| Crystal | Symmetry | Method | Result |
|---|---|---|---|
| Ba5Ti2N6 | P-1 | r2SCAN | stiffness matrix element C<sub>44</sub> 35.2 GPa; stiffness matrix element C<sub>55</sub> 34.5 GPa; stiffness matrix element C<sub>66</sub> 29.0 GPa; stiffness matrix element C<sub>14</sub> 1.1 GPa; stiffness matrix element C<sub>15</sub> 1.9 GPa; stiffness matrix element C<sub>16</sub> -5.2 GPa |
| InLaTe<sub>2</sub> | R-3m | r2SCAN+rVV10 shifted to the HSE06 gap | calculated blueshift of the absorption onset from the bandgap 1.14 eV; optical absorption edge at 10 μm⁻¹ (direct transitions only) 2.32 eV; linear absorption coefficient (direct transitions, 589 nm) 5.1 per μm; ideal solar cell efficiency for a 0.5 μm thick absorber with direct absorption only 5.8 % |
| Fr2SeF6 | P-3m1 | r2SCAN | volume per atom 20.2 Å³/atom |
| Ir<sub>5</sub>La<sub>2</sub>Ni<sub>5</sub> | Pmmm | r2SCAN | smallest nickel–nickel separation d<sub>min</sub> 2.45 Å; d<sub>NN</sub>(Ni–Ir) 2.51 Å; d<sub>NN</sub>(La–Ni) 2.97 Å |